DFT results

Formula & Space group & Case & Functional & Remark & Result \\
\hline
BF(ads) → B(ads) + F(ads) on Mo(110) with 23.2 B atoms per nm² preadsorbed & - & cell cross-section 1.12 nm^2 & r2SCAN+rVV10//rev-vdW-DF2 & not checked against measurements & reaction energy (each species adsorbed separately) -0.16 eV \\
titanium on hafnium's site in a stack of monoclinic HfO$_2$(001) sandwiched between Ti$_3$AlC(001) electrodes & - & 3.0 Å from the outer electrode plane, interface 1, nearest neighbours 6 O, 7.5×10¹³ per cm² & DFT-PBEsol & one site in one model; not checked against measurements & formation energy at the electrode's Fermi level (against hcp Ti and hcp Hf) 1.02 eV \\
a-In–Ga–Zn–O with cation ratio In:Ga:Zn = 4:2:3 & - & In atom (bonded to 6 O; 3.39 Å from the defect) at an O vacancy (charge +2; the missing O was bonded to 2 In and 2 Ga; nearest metals Ga at 2.3 Å, In at 2.3 Å, Ga at 2.6 Å, In at 2.6 Å and In at 3.4 Å) & LAK on r2SCAN geometries & such values missed their lab check, which had only other elements; a learned potential made the glass & quadrupole coupling C_Q of ¹¹⁵In 229 MHz \\
LiPdGa2 & Fm-3m & r2SCAN structure & DFT (r2SCAN) & - & mean Fermi velocity 12.2 ×10⁵ m/s \\
H⁺ release from aqueous [Cr(HO$_2$)$_2$(H$_2$O)$_4$]⁺ to form dissolved [Cr(HO$_2$)$_2$(OH)(H$_2$O)$_3$] & - & ligand, in any protonation state: peroxide & PBE0-D3(BJ)/SMD//B3LYP-D4 with 12 explicit outer waters & the same calculation in ωB97M-V/SMD missed its lab check; the method's mean absolute error on like measurements is 2.2 log units & pKa at 25 °C 3.4 \\
an extra Cu atom in amorphous Si2N2O & - & charge +1, mean over cells & DFT (r2SCAN) & not checked against measurements; a learned potential made the glass; the guest binds to a flaw of the glass in some cells & barrier to migrate 10 Å from its lowest site 1.84 eV \\
AlNi & Pm$\bar{3}$m, #221 & dissolved Ge, chemical-potential range limited by precipitation of the pure elements or by vacancies forming spontaneously, without other compounds as competing phases & optB86b-vdW on r2SCAN geometries & the same calculation in r2SCAN missed its lab check; this route is in doubt & equilibrium activation energy of diffusion by Ni vacancies, from its most stable site (Ni-rich) 6.12 eV; equilibrium activation energy of diffusion by Al vacancies, from its most stable site (Ni-rich) 2.42 eV; equilibrium activation energy of diffusion by Ni vacancies, from its most stable site (Al-rich) 2.93 eV; equilibrium activation energy of diffusion by Al vacancies, from its most stable site (Al-rich) 3.48 eV \\
a-Zn$_2$SiO$_4$ & - & reaction Si-O + H2O → Si-OH + H-O of one molecule with one Si-O bond, for one 1.62 Å Si–O bond chosen for a low-energy transition state, attacked Si bonded to 4 O, leaving O bonded to 1 Si and 2 Zn at 95° and 142° to that bond & r2SCAN+rVV10 & not checked against measurements; a learned potential made the glass; other bonds change too; the search is unsure in glasses with a metal; includes a lasting rearrangement of the glass & energy of the molecule beside the bond before it reacts (relative to the free gas and the empty glass) -0.89 eV \\
V_O with added N near the a-HfO$_2$/a-In$_3$GaZn$_2$O$_8$ interface & - & in the amorphous HfO$_2$, 0.0 Å away from interface 2 & DFT (r2SCAN) & one site in one model; a metastable level in HSE06; the glass itself may hold the carrier; the same calculation in HSE06 missed its lab check & transition level above valence band of amorphous In3GaZn2O8 (0/-1) 0.87 eV \\
Al at the Mo(110)/bcc Ta(110) coincidence interface & - & Γ = 1/0.63 atoms/nm², 9:8 interface supercell, twisted by 19.5°, Ta lattice strained 1.1% and 1.1% & DFT (r2SCAN) & this method missed its lab check; an idealized interface, with no sites tried inside the Ta; an atom of the conductor has entered the other material & Rice-Wang change in the work of separation per solute atom (negative if embrittling) (solute on the Mo fracture surface) -0.91 eV; change in the work of separation per area (solute on the Mo fracture surface) -0.23 J/m² \\
reaction Ir(cod)* + O* → Ir* + cyclo[CH(O)CH2CH2CHCHCH2CH2CH]* on Ir(211) & - & cod: 1,5-cyclooctadiene & optB88-vdW//rev-vdW-DF2 & the same calculation in rev-vdW-DF2 missed its lab check; a much lower path may exist; only an estimate, as no saddle converged; further bonds break past the saddle & activation barrier from the separately adsorbed reactants 3.53 eV \\
wurtzite AlN with Sr on 12.5% of the cation sites and Zr on 12.5% of the cation sites & - & stress-free, one quasi-random Al36Sr6Zr6N48 cell & DFT (LDA) & - & longitudinal sound speed along c at open circuit 8.22 km/s \\
the reaction AlH(CH3)2* + TiI4* → AlH(CH3)2I* + TiI3* on Al-terminated Al3Ti(110) & - & - & optB88-vdW//rev-vdW-DF2 & this method puts whole depositions too far uphill; a bond is so stretched that an adsorbate may be little more than its pieces & reaction energy (each species adsorbed separately) -0.12 eV \\
Cu & - & tantalum–vacancy pair moving on the copper sublattice, path: the lowest for long-range travel & DFT-PBEsol & a rival form or path lies close; this method missed its lab check & migration barrier at a hydrostatic volume change of -1.5% 0.740 eV; migration barrier at a hydrostatic volume change of +1.5% 0.752 eV; migration barrier at -2% biaxial strain in the (111) plane in the most favourable orientation 0.681 eV; migration barrier at +2% biaxial strain in the (111) plane in the most favourable orientation 0.688 eV; migration barrier at -1% strain under uniaxial stress along [100] in the most favourable orientation 0.721 eV; migration barrier at +1% strain under uniaxial stress along [100] in the most favourable orientation 0.699 eV \\
gas-phase dissociation Hf(MeCp)(NMe2)2 → Hf(NMe2)2 + MeCp & - & - & B2GP-PLYP-D3(BJ)//ωB97X-D3(BJ) & not checked against measurements & bond dissociation energy at 0 K 4.27 eV \\
perovskite phase of LaScO$_3$ & - & (001)-oriented film under +3% biaxial strain, space group P21/m & DFT (LDA) & not checked against measurements & calculated band gap 3.83 eV \\